Calculated properties

zinc-blende indium phosphide, Se(P)-V(P) pair, charge +1, spin 1/2, about C1 symmetry, nucleus: In with 2 P at 2.62 to 2.70 Å, 1 Se at 3.10 Å and 2 In at 3.14 to 3.29 Å, 3.14 Å from the atom with the most spin by DD-PBE0 on HSE06 geometries (remark: this charge is never the stable one; the isotropic part lacks core polarization) -> isotropic hyperfine coupling constant a_iso for ¹¹⁵In -336 MHz, b(¹¹⁵In) (A∥ = a + 2b) 56.0 MHz
bixbyite indium oxide, point defect Ag(In), charge -1, spin 1/2, on the In site with 6 O at a mean 2.19 Å, about C2 symmetry, nucleus: In with 6 O at 2.09 to 2.22 Å, 3.43 Å from the atom with the most spin, mean of 2 alike by HSE (remark: the isotropic part lacks core polarization) -> isotropic hyperfine coupling constant a_iso for ¹¹⁵In -17.9 MHz, b(¹¹⁵In) (A∥ = a + 2b) 0.36 MHz